Q: What does rVV10 give for indium tin sulfide (InSnS3) in P-31m (remark: without LO-TO splitting)?
A: The ω_max(Γ) is 316 cm⁻¹.

Q: What does SevenNet-0 (machine-learned potential) give for BaCoNPdSr in Imma?
A: The Hill-averaged shear modulus GH is 22.02 GPa, the VRH Young's modulus is 58.67 GPa, the maximum phonon frequency at Γ (simulation cell) is 817.0 cm⁻¹, the Poisson's ratio (Hill) is 0.332, the longitudinal sound velocity vl (polycrystalline) is 3.827 km/s and the speed of sound (shear waves, polycrystal) is 1.919 km/s.